Computed values

* orthorhombic CaAl2Se4 in Cccm, No. 66: r2SCAN+rVV10 zz component of the Ca electric-field-gradient tensor in its principal axis system 1.06 ×10²¹ V/m², asymmetry parameter η of the Ca EFG tensor 0.74, unsigned quadrupole coupling constant (QCC) of Ca 1.04 MHz, highest ν_NQR(Ca) 0.211 MHz, zz component of the Al electric-field-gradient tensor in its principal axis system -0.95 ×10²¹ V/m², asymmetry parameter η of the Al EFG tensor 0.39